Computed values

## In2HfI2Cl4 (space group C2/m)
r²SCAN+rVV10 results
mean Bader basin volume (In): 31.5 Å³
mean Bader basin volume (Hf): 12.2 Å³
mean Bader basin volume (I): 46.3 Å³
mean Bader basin volume (Cl): 29.9 Å³

## LaAg3 (space group Cmcm)
r²SCAN results
formation energy: -0.3 eV/atom

## HfRhP (space group Pnma)
r²SCAN results
plasma frequency: 0.93 eV
rms Fermi velocity: 2.95 ×10⁵ m/s
resistivity times mean free path: 188 ×10⁻¹⁶ Ω m²
lowest plasma frequency: 0.89 eV
highest plasma frequency: 0.98 eV
resistivity times mean free path along best axis: 174 ×10⁻¹⁶ Ω m²

## Fe4NiIr5 (space group C2/m)
r²SCAN results
formation energy: -0.1 eV/atom

## Ca3Fe2Hf2SiO12 (space group I41/acd)
r²SCAN+U results
calculated least direct gap: 3.27 eV
calculated band gap with spin-orbit coupling: 3.27 eV

## La3Co2Zn2 (space group C2/m)
r²SCAN results
log moment slope with log volume: 0.99
hydrostatic bulk modulus: 51.0 GPa

## FeNi6Al3 (space group P21/m)
r²SCAN results
states at the Fermi level per eV per atom of its element (Fe 3d): 0.58
states at the Fermi level per eV per atom of its element (Ni 3d): 0.63
states at the Fermi level per eV per atom of its element (Al 3p): 0.26

## Tb3O2(SeO3)2Cl (space group Pnma)
r²SCAN results
field gradient Vzz (Se): -35.9 ×10²¹ V/m²
field gradient's asymmetry (Se): 0.06
field gradient Vzz (Cl): -2.44 ×10²¹ V/m²
field gradient's asymmetry (Cl): 0.20
quadrupole coupling size (Cl): 4.82 MHz
highest NQR line (Cl): 2.43 MHz

## Ti2V2In (space group I4/mmm)
r²SCAN results
mean Bader charge (Ti): 0.74 e
mean Bader charge (V): -0.23 e
mean Bader charge (In): -1.01 e

## Sr2ZnHfSe5 (space group Cmc21)
r²SCAN+rVV10 results
nearest neighbours (Zn–Se): 2.36 Å
nearest neighbours (Hf–Se): 2.61 Å
nearest neighbours (Sr–Se): 3.04 Å

## TlBr4 (space group C2/m)
r²SCAN+rVV10 results
mean Bader basin volume (Tl): 19.4 Å³
mean Bader basin volume (Br): 36.8 Å³

## La4GeSi (space group C2/c)
r²SCAN results
formation energy: -0.6 eV/atom